Calculated properties

crystal, symmetry, system, functional, result
(10-12) CaTi2N3 surface, "P-3m1, No. 164", -, r2SCAN, γ_surf 1.03 J m⁻²
Sr3Ga4O9, "P-1, No. 2", Ag at an interstitial site (Ag_i), "the study of a defect (r2SCAN, against HSE06's band edges)", "E_f(defect) at E_F = (E_V + E_C)/2 for the most favorable chemical potentials 1.36 eV; silver interstitial defect formation energy relative to the pure element, with the Fermi level at midgap 1.36 eV"